Within r2SCAN, the (001) surface of SrCa2Ir (Cmcm, orthorhombic) (4.6 Å film) is found to have an electronic density of states near the Fermi level (within about 0.2 eV) of 0.546 states/eV per atom.
NdScGe (I4/mmm, tetragonal) was studied in PBEsol, where its electronic density of states near the Fermi level (within about 0.2 eV) equals 2.400 states/eV per atom, its spin polarization P close to the Fermi level equals 82.66 % and its maximum local spin moment equals 3.436 μB.
The (11-20) surface of Mg2Cd3S4Te (R3m, rhombohedral) (4.2 Å film) was studied in r2SCAN+rVV10, where its conduction band minimum below the vacuum level equals 3.5 eV.
Within HSE06, the (010) surface of Ta2Ni2GeSi (Pmc2_1, orthorhombic) (7.1 Å film) is found to have a calculated band gap E_g of 0.0 eV.
Within vdW-DF2, the (110) surface of GeSiC (I4_1md, tetragonal) (14.2 Å film) is found to have an ionization potential (IP) of 5.3 eV.
CsRbNb2N4 (F-43m, cubic) was studied in PBEsol, where its formation energy per atom equals -0.9 eV atom⁻¹.
The neutral point defect Pt_Ni (next to 4 Fe, 4 Ni and 4 Pt) in Fe3Pt2Ni7 (P4/mmm, tetragonal) (48-atom cell) was studied in PBEsol, where its electronic density of states near the Fermi level (within about 0.4 eV) equals 0.923 states/eV per atom, its spin polarization P close to the Fermi level equals -54.67 %, its total spin moment m_s of the cell equals 56.42 μB and its maximum local spin moment equals 3.004 μB.
The (001) surface of SrLa2SnO6 (P2_1/c, monoclinic) (9.0 Å film) was studied in N12, where its conduction band minimum below the vacuum level equals 2.7 eV.
Within TASK, RbNaTa2O6 (P4/mmm) is found to have a calculated largest energy gap near the Fermi level of 3.194 eV and a calculated energy gap between occupied and unoccupied states of 3.194 eV.
HfZr2Se4 (P1, triclinic) was studied in r2SCAN, where its electronic density of states near the Fermi level (within about 0.4 eV) equals 0.482 states/eV per atom and its mixing enthalpy with respect to C2/m Zr3Se4 and C2/m Hf3Se4 equals -4.271 meV atom⁻¹.
Within r2SCAN, the (010) surface of Pd2AsTe (P2_1/c, monoclinic) (16.1 Å film) is found to have an electronic density of states near the Fermi level (within about 0.2 eV) of 0.488 states/eV per atom.
Within DD-r2SCANH, the neutral point defect O_i in AlSeO4F (P-1, triclinic) (28-atom cell) is found to have a calculated largest energy gap near the Fermi level of 7.636 eV and a calculated energy gap between occupied and unoccupied states of 7.636 eV.